AuGa (space group P63/mmc), (11-20) surface, film 3.8 angstroms in thickness by DFT-HSE06 (remark: doubtful: it includes the strain energy of another functional's geometry) -> γ_surf 0.82 J/m²
Au2CuZn4 (space group R-3m), (0001) surface, film 20.4 angstroms in thickness by OFR2 (remark: doubtful: it includes the strain energy of another functional's geometry) -> γ_surf 0.90 J/m²
alpha-RuP4, (010) surface, film 9.3 angstroms in thickness by DFT (LDA) (remark: doubtful: it includes the strain energy of another functional's geometry) -> γ_surf 2.17 J/m²
Ag3BrI2 (space group Imm2), (010) surface, film 6.7 angstroms in thickness by DFT-r2SCAN -> γ_surf 0.10 J/m²
Fr5Br2I3 (space group C2/m), (110) surface, 5.1 Å film by DFT-r2SCAN -> γ_surf 0.17 J/m²
Co2Ni7 (space group P-31m), (11-20) surface, film 6.4 angstroms in thickness by DFT-PBEsol -> γ_surf 2.72 J/m²
CoAu8 (space group I4/mmm), (100) surface, film 4.3 angstroms in thickness by EAM (force field) (remark: not the ground state) -> γ_surf 1.20 J/m²
Ti2Mo3 (space group R-3m), (11-20) surface, film 11.0 angstroms in thickness by PET-OMat-S (machine-learned potential) -> γ_surf 2.23 J/m²